Computed values

With SCAN, we obtain for Ta2WMoP4 (space group P3m1) (remark: doubtful: it includes the strain energy of another functional's geometry) an E_form of -0.65 eV/atom.

Calculations on cubic CoCaLiH₆ (space group F-43m) (+1% biaxial strain parallel to (110)) with DFT (r2SCAN) yield a min. optical phonon freq. at Γ (imag. as negative) of 161.0 cm⁻¹, a mean high-frequency relative permittivity of 3.940 and a static refractive index n(0) averaged over directions of 1.985.